Simulation summary

Ag2HgGeTeS3 (Cm) | hybrid DFT (HSE06) | calculated min. direct gap 0.87 eV